We ran r2SCAN+rVV10 on NbOI2-structured monolayer NbOCl2 (at +2% strain along the halogen-bridged axis with the other axis held, in a form with no polar shift, on the polar form's lattice) (remark: not checked against measurements) and found that its total energy with respect to the polar structure is 34.60 meV per 8-atom cell.